Computed values

When the decomposition of surface-bound AlH(CH3)2 to surface-bound AlH(CH3) and CH3 on aluminum-terminated NiAl(100) is calculated with harmonic transition-state theory on optB88-vdW//rev-vdW-DF2 (remark: the same calculation in rev-vdW-DF2 missed its lab check on barriers; the saddle has no imaginary mode on a rigid slab), the decadic logarithm of the forward rate coefficient in s⁻¹ at 200 °C is 12.7, the decadic logarithm of the forward rate coefficient in s⁻¹ at 300 °C is 12.7, the decadic logarithm of the forward rate coefficient in s⁻¹ at 400 °C is 12.7, the log10 of the reverse rate constant in s⁻¹ at 300 °C, per site at unit coverages is 5.6 and the log10 of the reactive uptake coefficient per gas-surface collision at T = 300 °C is 0.0.
When the F_O defect in a-In-Ga-Zn-O with a cation ratio of In:Ga:Zn = 1:4:1 (mean over sites) is calculated with HISS + transition-state theory with r2SCAN prefactors (remark: a learned potential made the glass; not checked against measurements; a lower hop is often missed; one hop doesn't show how mobile it is), the lg of the lowest-barrier F migration-hop rate in s⁻¹, charge +1, at 100 °C is -9.8, the lg of the lowest-barrier F migration-hop rate in s⁻¹, charge +1, at 250 °C is -3.3 and the lg of the lowest-barrier F migration-hop rate in s⁻¹, charge +1, at 400 °C is 0.3.
We ran r2SCAN+rVV10 on vacancy-compensated Sc-doped Pca2₁ HfO2, Sc on 6.25% of cation sites and vacancies on 1.56% of O sites (clamped to the polar phase's (001) plane at 0% biaxial strain, in its own lowest orientation, one quasi-random Hf30Sc2O63 cell) and found that its cell volume normalized per cation site is 33.14 Å³ and its average in-plane stress (positive = tensile, negative = compressive) is 0.1 GPa.
We ran HSE06 ΔSCF on r2SCAN+rVV10 geometries on a C atom (in C5H7NiO2; bonded to 3 H and C; one of 2 alike) of the adsorbed product of the step O-H* + Ni(acac)2 → O-Ni(acac)* + Hacac on α-cristobalite SiO2(101) with 4.9 Q³ silanols/nm² (coverage 0.61 per nm²) (remark: not checked against measurements; the product may have lower forms) and found that its core-level C 1s binding-energy shift (relative to C bonded to 3 H and C in gaseous Ni(acac)2) is 0.22 eV.
We ran DD-PBE0 on HSE06 geometries on a pair made of Ga at the Mg position and Ga at the Mg position in magnesium oxide (charge -1, spin 1/2, about C2h symmetry, nucleus: Mg with 6 O at 2.01 to 2.12 Å, 4.24 Å from the atom with the most spin, mean of 4 alike) (remark: this charge is never the stable one; the isotropic part lacks core polarization) and found that its ²⁵Mg isotropic hyperfine coupling constant is -2.40 MHz and its anisotropic ²⁵Mg hyperfine coupling constant b (A∥ = a + 2b) is -0.22 MHz.
When interstitial Au in FeSi-type RuSi (space group P213) (in the growth that favours it most, with chemical potentials relative to the elements of 0 eV for Au) is calculated with r2SCAN with HSE06 band edges (remark: an unsure finite-size correction; a lower state may be missing; the defect may not keep this charge in a larger cell; not checked against measurements), the defect formation energy at the valence band maximum (q = +2) is 6.47 eV.
When the exchange reaction ReF6(g) + SiH2Cl2(g) → ReClF5(g) + SiH2ClF(g) is calculated with PBE0-D3(BJ)//ωB97X-D3(BJ) (remark: not checked against measurements; strong spin-orbit coupling is left out), the H(products) − H(reactants) at 298 K is -35.1 kJ mol⁻¹.
We ran PBEsol ΔSCF on r2SCAN+rVV10 geometries on an Al atom (bonded to 3 C, and to O of the surface) of intact adsorbed AlMe3 on bare amorphous Al2O3 substrate (coverage 0.90 per nm²) (remark: its lab check passed, but had no case like this; one small patch, and a learned potential made the glass; its calibration, in a metal, may not carry over; at best metastable, as a reacted form is lower) and found that its binding energy E_b of the aluminum 2p3/2 level with respect to the vacuum level of the surface without adsorbates (calibrated to one measured line) is 78.88 eV.
When a Cl atom (bonded to Mo; Cl-Mo 2.32 Å) of intact adsorbed MoO2Cl2 on (10-10) surface of GaN with one NH2 group bound to each outermost gallium atom and one hydrogen atom to each outermost nitrogen atom (coverage 1.01 per nm²) is calculated with PBEsol ΔSCF on r2SCAN+rVV10 geometries (remark: its lab check passed, but had no case like this), the binding energy E_b of the chlorine 2p3/2 level with respect to the vacuum level of the surface without adsorbates (calibrated to one measured line) is 202.65 eV.
When Rh at the Zr position in monoclinic zirconia (space group P2_1/c) (charge +1, spin 1, about C1 symmetry, nucleus: O with 1 Rh at 1.82 Å and 2 Zr at 2.37 to 2.43 Å, 1.82 Å from the atom with the most spin) is calculated with DD-PBE0 on HSE06 geometries, the a_iso(¹⁷O) is -17.6 MHz, the anisotropic ¹⁷O hyperfine coupling constant b (A∥ = a + 2b) is -20.9 MHz, the ¹⁷O quadrupolar coupling constant C_Q is 3.25 MHz and the integrated spin magnetization in the atom's Voronoi volume is 0.515 electrons.
When an In atom (bonded to 6 O; 2.67 Å from the defect) at interstitial H (charge +1; as a hydroxyl; nearest metals Zn at 2.4 Å, Ga at 2.5 Å, In at 2.7 Å, Zn at 2.8 Å and Zn at 2.9 Å) in amorphous In-Ga-Zn oxide (In:Ga:Zn = 1:2:1) is calculated with LAK on r2SCAN geometries (remark: such values missed their lab check, which had only other elements; a learned potential made the glass), the ¹¹⁵In quadrupole coupling C_Q (eQV_zz/h) is -171 MHz.
We ran DD-PBE0 on HSE06 geometries on Al on Hf's site next to La on Zr's site in HfZrO4 (space group Pc) (polar orthorhombic phase, Hf and Zr in alternate (001) planes, charge -1, spin 1/2, about C1 symmetry, nucleus: Zr with 7 O at 2.06 to 2.28 Å, 2.14 Å from the atom with the most spin) (remark: this charge is never the stable one; the isotropic part lacks core polarization) and found that its axial hyperfine parameter b of ⁹¹Zr (defined by A∥ = a + 2b) is -0.34 MHz.
When Zr(CH3CH(CH2)CH3)F3* → ZrF3* + CH3CH(CH2)CH3* on the Al-terminated D0_23-ZrAl3(110) surface is calculated with harmonic transition-state theory on r2SCAN+rVV10//rev-vdW-DF2 (remark: the same calculation in rev-vdW-DF2 missed its lab check on barriers), the decadic logarithm of the forward rate coefficient in s⁻¹ at 200 °C is -0.6, the decadic logarithm of the forward rate coefficient in s⁻¹ at 300 °C is 1.8, the decadic logarithm of the forward rate coefficient in s⁻¹ at 400 °C is 3.5 and the log10 of the reverse rate constant in s⁻¹ at 300 °C, per site at unit coverages is 6.0.
We ran r2SCAN meta-GGA on Nb diffusing by the vacancy mechanism in vanadium aluminum carbide (space group P6_3/mmc) (on Al's site, paired with a vacancy of Al) (remark: not checked against measurements) and found that its impurity–vacancy binding energy (positive if attractive) is 0.00 eV.
We ran optB88-vdW//rev-vdW-DF2 on MoOCl3* → MoOCl2* + Cl* on Mo(110) precovered with 14.3 Al/nm² (1.12 nm² cell) (remark: the same calculation in rev-vdW-DF2 missed its lab check on clean surfaces' barriers) and found that its apparent activation energy relative to the gas-phase reactant is -3.43 eV and its change in apparent activation energy relative to the clean surface, both measured from the gas phase is 1.67 eV.
When gas-phase abstraction from AlH(CH3)2 by CF3 to form AlH(CH2)(CH3) and CHF3 is calculated with transition-state theory with Eckart tunneling on CCSD(T)//ωB97X-D3(BJ) (remark: this method's rates of abstraction were about tenfold off measurements), the decadic logarithm of the reaction rate constant in cm³ per molecule per second at 100 °C in the high-pressure limit is -18.5, the decadic logarithm of the reaction rate constant in cm³ per molecule per second at 200 °C in the high-pressure limit is -17.7, the decadic logarithm of the reaction rate constant in cm³ per molecule per second at 300 °C in the high-pressure limit is -17.1 and the decadic logarithm of the reaction rate constant in cm³ per molecule per second at 400 °C in the high-pressure limit is -16.6.
When a C atom (bonded to H, 2 C and Ru; one of 4 alike) of intact adsorbed RuCp2 on uncovered (110) face of tungsten (coverage 0.88 per nm²) is calculated with r2SCAN+rVV10 (remark: partly dissociated, with a bond stretched by over 18%), the d_C-H is 1.08 Å, the lower end of the C–C bond-length range is 1.41 Å, the longest C–C bond length is 1.43 Å, the d_C-Ru is 2.34 Å and the z coordinate relative to the highest non-hydrogen atom of the slab without adsorbate is 3.5 Å.
We ran DD-RSH-CAM on B on N's site in ScAl7N8 (space group Cm) (an ordered alloy, on the 2a site with 4 Al neighbours at a mean 1.94 Å) (remark: a charge may not be stable) and found that its charge-state transition level (4+/5+) referenced to the VBM is 1.57 eV and its charge-state transition level (4+/5+) under the CBM is 4.43 eV.
When Zn2SnO4 (P4122) with 6.25% of the Sn atoms replaced by Mo (7.7×10²⁰ cm⁻³) (periodic array of neutral dopants, at the undoped r2SCAN lattice, no spin-orbit coupling) is calculated with LAK on r2SCAN geometries (remark: not checked against measurements), the CB group velocity divided by that of the pristine host, corrected for supercell folding and taken at the level one electron per impurity atom would reach is 0.98, the spectral weight of the unfolded conduction band at the level corresponding to one electron per dopant is 97 %, the site-projected CB weight on Mo (at the filling level for 1 electron/dopant) is 0.7 % and the conduction-band character from the original atom on the dopant site before substitution, at the one-electron-per-dopant Fermi level is 1.4 %.
When an In atom (bonded to 5 O and 1 H; to 6 O without the defect; 1.93 Å from the defect) at interstitial H (charge -1; as H on metal; nearest metals In at 1.8 Å, In at 1.9 Å, Zn at 2.8 Å, Ga at 2.9 Å and Zn at 3.2 Å) in amorphous InGaZnO_x (In/Ga/Zn molar ratio 5/1/3) is calculated with LAK on r2SCAN geometries (remark: such values missed their lab check, which had only other elements; a learned potential made the glass; usually not the lowest form at this charge), the ¹¹⁵In quadrupole coupling C_Q (eQV_zz/h) is 170 MHz.
When Mg diffusing by the vacancy mechanism in ditungsten carbide (space group P-31m) (on W's site, paired with a vacancy of W) is calculated with RPBE on r2SCAN geometries (remark: the same calculation in r2SCAN missed its lab check), the diffusion activation energy at constant vacancy concentration is 3.13 eV.
We ran vdW-DF2 on the RuO4 adsorption complex on clean Cu(100) (coverage 0.99 per nm², intact) and found that its shortest adsorbate–surface O–Cu distance is 1.98 Å.
We ran r2SCAN+rVV10 on wurtzite GaN with 4.17% Sr and 4.17% Ti on the cation sublattice (stress-free, one quasi-random Ga44Sr2Ti2N48 cell, lowest unconstrained path found for polarization reversal in 48 formula units) (remark: not checked against measurements) and found that its polarization switching barrier is 104.5 meV per formula unit.
We ran r2SCAN meta-GGA on a pair made of Al at the Y position and an O self-interstitial in cubic yttrium oxide (space group Ia-3) (in its lowest form at each charge) (remark: not checked against measurements) and found that its relaxation volume of the defect with charge 0 is -7.3 Å³, its (dE_f/dε_∥)_min over orientations, (001) biaxial strain, tension positive, q = 0 is 39 meV/%, its (dE_f/dε_∥)_max over orientations, (001) biaxial strain, tension positive, q = 0 is 84 meV/%, its strain derivative of the defect formation energy for uniaxial stress along [110] (tensile strain positive), charge state 0, minimum over defect orientations is -5 meV/% and its rate of change of the formation energy with uniaxial-stress tensile strain along [110], q = 0, highest value over orientations is 53 meV/%.